* NH2⁺ + TaO(NH2)2 + 2e⁻ fragmentation channel of gas-phase TaO(NH2)3 under electron impact: PBE0-D3(BJ)//ωB97X-D3(BJ) (remark: not checked against measurements) thermodynamic energy threshold E_thr at 0 K 15.45 eV
* aqueous cleavage of the Si-O bond of Si(OH)3-OAl(OH)3⁻ (a cluster model of a silicate of Al) by H3PO4, 3 additional explicit water molecules, 1 M etchant, associative mechanism: ωB97M-V/C-PCM//B3LYP-D4 (remark: this method missed its lab check; includes the metal's uptake of water; the metal may hold too few waters; forms with a further bridge, which can be much lower, were left out) Gibbs free energy of association of the separated reactants into the reactant complex at 25 °C -28.8 kJ mol⁻¹, relative Gibbs energy of TS1 (Si-O formation, 25 °C, separated reactants taken as zero) 41.8 kJ mol⁻¹, free-energy difference at 25 °C (first intermediate, an adduct, minus separated reactants) 27.8 kJ mol⁻¹, ΔG of TS2 vs. separated reactants (H transfer, 25 °C) 37.1 kJ mol⁻¹, Gibbs free energy of the second intermediate (adduct) relative to the separated reactants at 25 °C 35.5 kJ mol⁻¹, G_rel of the 3rd TS (Si-O bond-breaking step, T = 25 °C, zero at isolated reactants) 49.0 kJ mol⁻¹
* the gas-phase ion-pair formation e⁻ + nBu → C2H5⁻ + C2H4⁺ + e⁻, parent molecule: butyl radical: B2GP-PLYP-D3(BJ)//ωB97X-D3(BJ) (remark: not checked against measurements) thermodynamic energy threshold E_thr at 0 K 11.52 eV
* 8-layer stack of H-MoTe2 in AbA BcB CaC AbA BcB CaC AbA BcB stacking, stacking written from the bottom layer up, anion sites capitalized: rev-vdW-DF2 (remark: not checked against measurements) lattice const. (fixed to the 1L value) 3.523 Å, binding energy per interface between layers 22.88 meV Å⁻², electrostatic potential offset between vacuum plateaus (top minus bottom) -407.0 mV, OOP 2D polarization (positive when pointing up) -3.604 pC/m
* PtTe (space group R-3m, No. 166), r2SCAN-optimized geometry: DFT (PBEsol) (remark: without dispersion, so weakly bound layers or chains may lie too far apart) ⟨vF⟩ 8.27 ×10⁵ m/s
* the second intermediate in the aqueous cleavage of the Si-N bond of Si(OH)-NH at a corner of the cage Si4(NH)6, whose other corners bear H (a cluster model of silicon nitride) by water (helped by H3PO4), 3 further explicit waters, etchant at 1 mol/L, associative path; at this point: adduct: ωB97M-V/SMD//B3LYP-D4 bond order (Wiberg) of the Si–N linkage to the departing fragment 0.56, IAO atomic charge at the Si centre 1.78 e, IAO charge q(N) of the leaving atom -0.98 e
* interstitial N in a stack of amorphous Al2O3 between W(110) electrodes with 6.2 more O per nm², 1.3 Å from the electrode's outer plane at interface 1, 8.8×10¹³ per cm²: LAK (remark: one site in one model; the defect moves or rebonds away from this site; includes a wider rearrangement of the stack; another form of the defect shifts it differently; only its sign was checked against measurements) change in electron barrier height, ΔΦB,n (positive = higher EWF) 0.16 eV
* silicon nitride, nitrogen recoil atom, β-Si3N4 lattice, recoil atom on a C3 axis with 3 Si nearest neighbors, 182-atom box at 0 K, launched with 17.2 eV of kinetic energy along [-0.01 0.26 -0.26 -1], 64° off head-on with a bonded neighbor, launch line missing the N atom 2.4 Å ahead by 1.5 Å, single MD run: r2SCAN molecular dynamics excess potential energy over the defect-free crystal at t = 2.97 fs 1.97 eV, excess potential energy over the defect-free crystal at t = 3.74 fs 2.79 eV, excess potential energy over the defect-free crystal at t = 5.36 fs 4.46 eV, excess potential energy over the defect-free crystal at t = 8.02 fs 7.01 eV, excess potential energy over the defect-free crystal at t = 12.28 fs 10.69 eV, excess potential energy over the defect-free crystal at t = 18.43 fs 13.20 eV
* Ni(CH3N(CH3)CH2CHN(CH3)CH3) on the Al/Ni-terminated NiAl(110) surface: RPBE//rev-vdW-DF2 (remark: the same calculation in rev-vdW-DF2 missed its lab check) formation energy w.r.t. Ni(s) + CH4(g) + NH3(g) + H2(g) 8.09 eV
* bare TiN(100), Cl atom (bonded to Ti of the surface) of the adsorbed product of the step MoO2Cl2 → MoO2Cl* + Cl*, coverage 0.86 per nm²: r2SCAN ΔSCF on r2SCAN+rVV10 geometries (remark: not checked against measurements; the product may have lower forms) ΔBE(Cl 2p3/2) vs. Cl bonded to Mo in MoO2Cl2(g) (adsorbate-free surface work function Φ added) -5.81 eV, Cl 2p3/2 binding-energy shift excluding final-state relaxation, relative to Cl bound to Mo in gaseous MoO2Cl2 and aligned to the vacuum level by adding the adsorbate-free work function -3.65 eV, core-hole screening part of the Cl 2p3/2 CLS relative to Cl bonded to Mo in an isolated MoO2Cl2 molecule, with the pre-adsorption surface work function added to the binding energy -2.16 eV
* single W adatom on diamond(111), with one H on each top C atom: DFT (PBEsol) (remark: the same calculation in r2SCAN+rVV10 missed its lab check on barriers; a lower site between the capping atoms may have been missed) adatom migration barrier for hopping in the most favorable direction 0.008 eV
* free-standing (010) slab of monoclinic (P21/c) ZrO2 with 6 cation layers, surface excess of 2 O per 27 Å² on each side, as peroxo species: r2SCAN+rVV10 (remark: not checked against measurements) d_1,2 (cation layers numbered from the surface, mean of both surfaces) 2.375 Å, d_2,3 (cation layers numbered from the surface, mean of both surfaces) 2.661 Å, d_3,4 (cation layers numbered from the surface, mean of both surfaces) 2.602 Å
* Mn at the Σ17 (410)[001] symmetric tilt grain boundary in fcc Cu, substituting for Cu 2.7 Å from the boundary plane, one solute atom per 0.79 nm²: r2SCAN meta-GGA (remark: this method missed its lab check) ΔE_seg (bulk Cu substitutional reference, negative = exothermic segregation) -0.03 eV
* oxidation by aqueous ClO⁻ of the Si–H bond in silicon modeled as a SiH(SiH3)2–H cluster, 3 extra explicit H2O, [etchant] = 1 M, one-step oxidation, not the lowest path found: PBE0-D3(BJ)/SMD//B3LYP-D4 (remark: this method missed its lab check) overall free-energy barrier ΔG‡ (25 °C, largest climb from the reactants or any earlier minimum) 79.0 kJ mol⁻¹
* wurtzite gallium nitride, Na_Ga defect, charge-state-specific ground-state geometry: HSE06 hybrid DFT (remark: not checked against measurements) ε(0/-1) − E_VBM at ΔV/V = -1.5% (hydrostatic) 0.881 eV, ε(0/-1) − E_VBM at ΔV/V = +1.5% (hydrostatic) 0.894 eV, defect level E(0/-1) − Ev, (001) biaxial strain of -2% 0.838 eV, defect level E(0/-1) − Ev, (001) biaxial strain of +2% 0.807 eV, defect level E(0/-1) − Ev in the most stable orientation, uniaxially stressed along [100] to -1% strain 0.833 eV, defect level E(0/-1) − Ev in the most stable orientation, uniaxially stressed along [100] to +1% strain 0.847 eV
* TaC(100)-supported W_2 cluster (bare support), lowest-energy structure found, unreacted with the surface: r2SCAN+rVV10 (remark: this method missed its lab check) energy gain per atom on clustering of isolated adatoms (positive if clustering is favorable) 1.18 eV, energy to remove one atom from the cluster as an isolated adatom 2.36 eV, E_form per atom (vs. bulk metal) 2.89 eV, binding energy per atom relative to free atoms (positive = bound) 5.47 eV
* amorphous In-Zn oxide (In:Zn = 5:1), O atom (bonded to 3 In; 3.58 Å from the defect) at an O vacancy (charge +2; the missing O was bonded to 4 In; nearest metals In at 2.1 Å, In at 2.2 Å, In at 2.4 Å, In at 2.8 Å and In at 3.6 Å): r2SCAN meta-GGA (remark: not checked against measurements; a learned potential made the glass; without the cell's charged background, about 0.2 eV higher per unit of positive charge; with the core hole its sign may differ) initial-state oxygen 1s core-electron binding energy minus its mean value in the film without defects -0.29 eV, ΔEB(O 1s, initial state) with respect to the same site in the defect-free cell -0.17 eV
* Si2N2O (space group Cmc21), vacancy of Si, charge +1, spin 1/2, about C1 symmetry, nucleus: Si with 1 O at 1.62 Å and 3 N at 1.71 to 1.74 Å, 3.49 Å from the atom with the most spin: PBEsol on HSE06 geometries (remark: the state is in doubt) Voronoi atomic spin population ρ 0.002 electrons
* an isolated pair of neutral V and Ag atoms, lowest electronic state found, classical scattering by the repulsive part of the potential, by centre-of-mass energy: scalar-relativistic LDA (remark: not checked against measurements) σm at 100 eV 3.97 Å², σm at 300 eV 2.48 Å², σm at 1000 eV 1.38 Å², σm at 3000 eV 0.719 Å²
* Si-O bond breaking by HCl(aq) in SiO2 modeled as a Si(OSiH3)F2-OSiH3 cluster, associative route in 1 M pre-associated etchant with 3 extra explicit solvent waters: B3LYP-D4/C-PCM (remark: this method missed its lab check) G(top) − G(bottom) at 25 °C for the two points that set the ωB97M-V barrier 113.4 kJ mol⁻¹
* amorphous InGaZnO4 of low density (4.75 g/cm³), Zn atom (neighbours O at 1.89, 1.90 and 1.97 Å; H at 1.84 Å; nearest metal Zn at 2.80 Å; 1.84 Å from the defect) at an O vacancy holding two H (charge +2; as one H on metal and a hydroxyl; the missing O was bonded to 1 In and 3 Zn; nearest metals Zn at 1.9 Å, In at 1.9 Å, Zn at 2.0 Å, Zn at 3.1 Å and Zn at 3.2 Å): r2SCAN meta-GGA (remark: not checked against measurements; a learned potential made the glass; without the cell's charged background, about 0.2 eV higher per unit of positive charge; with the core hole its sign may differ) initial-state zinc 1s core-electron binding energy minus its mean value in the film without defects 0.37 eV, ΔEB(Zn 1s, initial state) with respect to the same site in the defect-free cell 0.78 eV
* gaseous GaBr3(PMe3)⁺, doublet, cation of: tribromo(trimethylphosphine)gallium: ωB97X-D3(BJ) q_Hirshfeld(Ga) 0.38 e, Hirshfeld charge per Br atom -0.08 e, Hirshfeld charge on the trimethylphosphine ligand 0.87 e, Hirshfeld spin population on the Ga atom 0.06, Hirshfeld ρs per Br atom 0.08, Hirshfeld spin population on the PMe3 ligand 0.71
* CF3 + OCH3 dissociation channel of the isolated CF3OCH3 molecule, parent molecule: methyl trifluoromethyl ether: CCSD(T)//ωB97X-D3(BJ) (remark: not checked against measurements) bond dissociation energy (BDE) at 0 K 4.51 eV
* amorphous In-Ga-Zn-O (In:Ga:Zn = 1:1:2), O atom (bonded to 2 In and 1 Zn; 3.79 Å from the defect) at an O vacancy holding one H (charge -1; as H on metal; the missing O was bonded to 1 In and 2 Zn; nearest metals Zn at 1.9 Å, Zn at 2.3 Å, Zn at 2.9 Å, In at 2.9 Å and Zn at 3.3 Å): LAK on r2SCAN geometries (remark: such values missed their lab check; a learned potential made the glass; it may ionize in a larger cell; metals trap two of the electrons, and in HSE06 such forms are almost never as stable as charge +1; includes a lasting rearrangement of the glass) C_Q(¹⁷O) -4.41 MHz
* SiH2Cl2/monolayer WS2, freestanding, not dissociated, surface concentration 0.72E14 cm-2: r2SCAN+rVV10 minimum nonbonded Si(ads)···S(surf) distance 3.67 Å, maximum change in Si–Cl bond length upon adsorption 0.002 Å, maximum change in Si–H bond length upon adsorption 0.001 Å
* anatase titanium dioxide, Ge_Ti defect, charge-state-specific ground-state geometry: HSE06 hybrid DFT (remark: the supercell may bias an open shell's anisotropy; not checked against measurements) ε(+1/0) − E_VBM at ΔV/V = -1.5% (hydrostatic) 0.577 eV, defect level E(+1/0) − Ev, (001) biaxial strain of -2% 0.632 eV, defect level E(+1/0) − Ev in the most stable orientation, uniaxially stressed along [100] to -1% strain 0.635 eV
* SiO2 on the polar faces of 4H-SiC (model 3), mean line of the regular Si atoms inside the 4H-SiC in a stack: PBEsol on HSE06 geometries (remark: one small model of the interface; the frozen core made Si's shifts 12% too large in test molecules) atom-to-atom standard deviation σ of the Si 2p chemical shift (initial state) 0.11 eV
* Cu2O(100) with 5.6 bridging OH per nm² (a model of copper's native oxide), reaction Ru(tmm)(CO)3 → Ru(tmm)(CO)2* + CO (Ru(tmm)(CO)3 = tricarbonyl(trimethylenemethane)ruthenium) at a full inhibitor layer of acetic acid (bound by AcOH + OH* → C2H3O2* + H2O; 5.6 per nm²), less one molecule per cell,, 1.43 nm² cell, gas at 10 Pa: transition-state theory on HSE06-D3(BJ)//r2SCAN+rVV10 (remark: not checked against measurements; with estimated vibrations) common logarithm of the forward reaction rate coefficient (per second, from the adsorbed state) at 250 °C -15.1
* substrate-free HfO2 film 5 cation layers thick, cut parallel to the (211) plane of the antipolar Pbca crystal, top and bottom surfaces each with 4 H2O added per 89 Å², Miller indices of the 10.0 × 5.2 × 5.0 Å cell: r2SCAN+rVV10 (remark: not checked against measurements; sensitive to the arrangement of H) cation Bader charge averaged over cation layer 1 (layer 1 at the face with the higher vacuum level) 2.66 e, cation Bader charge averaged over cation layer 2 (layer 1 at the face with the higher vacuum level) 2.66 e, cation Bader charge averaged over cation layer 3 (layer 1 at the face with the higher vacuum level) 2.66 e, cation Bader charge averaged over cation layer 4 (layer 1 at the face with the higher vacuum level) 2.66 e, cation Bader charge averaged over cation layer 5 (layer 1 at the face with the higher vacuum level) 2.66 e
* the gas-phase reaction SeCl(hmds) → SeCl + hmds, hmds: bis(trimethylsilyl)amido: a collision-limit estimate on r2SCAN-D4//PBE0-D3(BJ) (remark: not checked against measurements) log₁₀ of the upper-bound high-pressure-limit rate coefficient in s⁻¹ at 200 °C -9.2, log₁₀ of the upper-bound high-pressure-limit rate coefficient in s⁻¹ at 300 °C -4.2, log₁₀ of the upper-bound high-pressure-limit rate coefficient in s⁻¹ at 400 °C -0.7
* ZrSi2-type hafnium disilicide: DFT (PBEsol) (remark: not checked against measurements) total Fermi surface area, summed over both spins 13.5 Å⁻², ⟨vF⟩ 6.82 ×10⁵ m/s, electronic density of states at the Fermi energy, N(EF) 0.214 states/(eV atom)
* oxygen vacancy near the a-HfO2/a-InGa3Zn2O8 interface, z = 2.6 Å into a-InGa3Zn2O8 (z = 0 at interface 2), bonding neighbors: 1 Ga, 1 In, 1 Zn, EF = 0 at the a-InGa3Zn2O8 VBM, O2 molecules as chemical potential reference: r2SCAN meta-GGA (remark: one site in one model; not checked against measurements) formation energy, charge state +1 2.74 eV, formation energy, charge state 0 4.24 eV